| formula | space group | theory | result |
|---|---|---|---|
| PdMnNaO₄ | Imma, #74 | r²SCAN + SOC | Mn orbital moment for magnetization along the b axis -0.002 μB |
| ZnRh₅Fe₂B₂ | P4/mbm, #127 | r²SCAN + SOC | m_orb(Fe) for M ∥ c 0.059 μB; orbital magnetic moment of iron with spins along the a axis 0.073 μB |
| Sr2CrRuO6 | C2/m | r²SCAN + SOC | Ru orbital moment for magnetization along the b axis -0.015 μB; local orbital moment on Cr with [1 0 0.91] as the spin quantisation axis -0.026 μB; local orbital moment on Ru with [1 0 0.91] as the spin quantisation axis -0.014 μB |
| TcRb₂BrCl₅ | I4mm, #107 | r²SCAN + SOC | m_orb(Tc) for M ∥ c -0.023 μB; m_orb(Br) for M ∥ c 0.005 μB; orbital magnetic moment of technetium with spins along the a axis -0.005 μB; orbital magnetic moment of bromine with spins along the a axis 0.004 μB |
| Zn₆Co₆La | Immm, #71 | r²SCAN + SOC | La orbital moment for magnetization along the b axis -0.008 μB; orbital magnetic moment of lanthanum with spins along the a axis -0.010 μB |
| Zr3Ti2Sb3 | P63/mcm | r²SCAN + SOC | m_orb(Ti) for M ∥ c -0.014 μB; orbital magnetic moment of titanium with spins along the a axis -0.011 μB |
| MnRbCl₂F | P4/mmm, #123 | r²SCAN + SOC | m_orb(Mn) for M ∥ c 0.004 μB; orbital magnetic moment of manganese with spins along the a axis 0.003 μB |
| ZnRh₆Fe | P4/mmm, #123 | r²SCAN + SOC | m_orb(Fe) for M ∥ c 0.065 μB; orbital magnetic moment of iron with spins along the a axis 0.056 μB |
| Cr₂SrF₆ | C2/m, #12 | r²SCAN + SOC | local orbital moment on Cr with [1 0 −0.80] as the spin quantisation axis -0.033 μB; local orbital moment on Cr with [0.63 0 1] as the spin quantisation axis -0.010 μB |
| NbMn3Rh4 | P4/mmm | r²SCAN + SOC | m_orb(Rh) for M ∥ c 0.029 μB; orbital magnetic moment of rhodium with spins along the a axis 0.028 μB |
| Ir₃Co | I4/mmm, #139 | r²SCAN + SOC | m_orb(Co) for M ∥ c 0.046 μB; Co orbital moment for magnetization along [110] 0.089 μB |
| CrNi9Cu2 | P4/mmm | r²SCAN + SOC | m_orb(Cr) for M ∥ c 0.006 μB; orbital magnetic moment of chromium with spins along the a axis 0.010 μB |
| RbFe(SeO4)2 | P321 | r²SCAN + SOC | m_orb(Fe) for M ∥ c 0.014 μB; orbital magnetic moment of iron with spins along the a axis 0.015 μB |
| FeNi5Sb | P4/mmm | r²SCAN + SOC | m_orb(Fe) for M ∥ c 0.052 μB; orbital magnetic moment of iron with spins along the a axis 0.048 μB |
| VCrGa | P3m1 | r²SCAN + SOC | m_orb(Cr) for M ∥ c -0.008 μB; orbital magnetic moment of chromium with spins along the a axis -0.011 μB |
| MnPt3O6 | Cmmm | r²SCAN + SOC | orbital magnetic moment of manganese with spins along the a axis 0.003 μB; m_orb(Mn) for M ∥ c 0.004 μB |
| Pd₃Fe | Pmmn, #59 | r²SCAN + SOC | orbital magnetic moment of iron with spins along the a axis 0.073 μB; Fe orbital moment for magnetization along the b axis 0.066 μB |
| FeCo3Ga2 | P-3m1 | r²SCAN + SOC | m_orb(Fe) for M ∥ c 0.046 μB; orbital magnetic moment of iron with spins along the a axis 0.046 μB |
| VSb₂F₈ | C2/c, #15 | r²SCAN + SOC | local orbital moment on V with [0.82 0 1] as the spin quantisation axis -0.027 μB |
| CrV₂Ge | P4₂/mmc, #131 | r²SCAN + SOC | m_orb(Cr) for M ∥ c -0.006 μB; orbital magnetic moment of chromium with spins along the a axis -0.008 μB |
| CuFeSb | P4/nmm, #129 | r²SCAN + SOC | m_orb(Fe) for M ∥ c 0.064 μB; m_orb(Sb) for M ∥ c 0.005 μB; orbital magnetic moment of iron with spins along the a axis 0.078 μB; orbital magnetic moment of antimony with spins along the a axis 0.005 μB |
| Fe₃MnW₂ | P6₃/mmc, #194 | r²SCAN + SOC | orbital magnetic moment of manganese with spins along the a axis 0.010 μB |
| Al₂Fe₃Mn | Cmmm, #65 | r²SCAN + SOC | m_orb(Mn) for M ∥ c 0.015 μB; m_orb(Al) for M ∥ c 0.000 μB; orbital magnetic moment of manganese with spins along the a axis 0.022 μB; orbital magnetic moment of aluminum with spins along the a axis -0.002 μB |
| Pt₃Mn₂Mg | P4/mmm, #123 | r²SCAN + SOC | m_orb(Mn) for M ∥ c 0.027 μB; orbital magnetic moment of manganese with spins along the a axis 0.017 μB |
| Cr₂Mn₃Te₈ | P3̄m1, #164 | r²SCAN + SOC | m_orb(Mn) for M ∥ c 0.049 μB; orbital magnetic moment of manganese with spins along the a axis 0.047 μB |
| RhCo₂Zr₃ | Cmmm, #65 | r²SCAN + SOC | m_orb(Rh) for M ∥ c 0.016 μB; Rh orbital moment for magnetization along the b axis 0.012 μB |
| ZrFeP | Pnma | r²SCAN + SOC | Fe orbital moment for magnetization along the b axis 0.061 μB; orbital magnetic moment of zirconium with spins along the a axis -0.006 μB |
| Mn2Pd4AlSn | R-3m | r²SCAN + SOC | m_orb(Mn) for M ∥ c 0.012 μB; m_orb(Al) for M ∥ c 0.001 μB; orbital magnetic moment of manganese with spins along the a axis 0.014 μB; orbital magnetic moment of aluminum with spins along the a axis 0.002 μB |
| Y2Cr2Ge2C | C2/m | r²SCAN + SOC | Cr orbital moment for magnetization along the b axis -0.015 μB |
| CaLa2MgFe | P4/mmm | r²SCAN + SOC | m_orb(Fe) for M ∥ c 0.030 μB; orbital magnetic moment of iron with spins along the a axis 0.045 μB |
| RuCo₂ZrB | P4/mmm, #123 | r²SCAN + SOC | m_orb(Co) for M ∥ c 0.020 μB; m_orb(B) for M ∥ c -0.003 μB; orbital magnetic moment of boron with spins along the a axis 0.001 μB |
| RbMnBi | P4/nmm | r²SCAN + SOC | orbital magnetic moment of manganese with spins along the a axis 0.056 μB |